Computed values

According to DFT-r2SCAN, the (110) MoCoSi surface [F4̄3m, #216] (slab thickness = 3.9 Å) (remark: doubtful: it includes the strain energy of another functional's geometry) has a surface energy γ of 2.27 J m⁻². At the DFT-PBEsol level, Y2ScIn3Al2N8 [Pm] shows a reciprocal of the direction-averaged inverse hole effective mass of 0.674 m0 and a ΔE_mix vs. R3m YSc₂AlN₄ and R3m YIn₂AlN₄ of 17.95 meV/atom. At the DFT-PBE level, the (010) CaV₂O₆ surface [C2/m, #12] (slab thickness = 3.7 Å) shows an ionization potential of 7.22 eV. According to rSCAN, the (0001) C40 TaGe₂ surface (slab thickness = 6.8 Å) has a density of states within about 0.2 eV of the Fermi energy of 0.590 states/eV per atom. According to WC, the (112̄0) SnGe₂SSe₂ surface [P3m1, #156] (slab thickness = 7.9 Å) has an ionization potential of 4.82 eV. According to PBEsol0, Ga substituting for Zn (site 2 of 4) in Mg₂Zn₄S₃Se₃ [P3m1, #156] (1 out of 12) (remark: doubtful) has a total magnetization of the cell of 0.500 μB and a highest spin moment of any atom of 0.164 μB. According to PW91, novgorodovaite (CaCH₂O₃Cl) has a calculated largest eigenvalue gap in the neighborhood of the Fermi level of 3.459 eV and a calculated occupied-unoccupied gap of 3.459 eV. According to PET-OMAD-S (machine-learned potential), the (010) Au₂O₃ surface [Fdd2, #43] (slab thickness = 13.0 Å) has a surface energy γ of 1.39 J m⁻². According to PBE+D4, the (001) LiAg surface [I4₁/amd, #141] (slab thickness = 7.5 Å) (remark: doubtful: it includes the strain energy of another functional's geometry) has a surface energy γ of 0.90 J m⁻². According to DFT-PBE, Si substituting for Ge (next to 1 Al, 4 In and 4 Mn) in InMn2AlGe2 [P4mm] (12.5% Si) has a unit-cell parameter a of 3.991 Å, a lattice constant c of 6.096 Å, a ⟨d⟩ from the doped site to its 9 NNs of 2.670 Å and a volume change per atom of -1.147 %. At the DFT (LDA) level, Fe₂VN₃ [P3m1, #156] shows a density of states within about 0.4 eV of the Fermi energy of 0.735 states/eV per atom, a spin polarization near the Fermi level of 7.10 % and a highest spin moment of any atom of 0.349 μB. According to HSE06@PBE, the (112̄0) KBrF₆ surface [R3̄, #148] (slab thickness = 7.6 Å) has an ionization potential of 9.48 eV.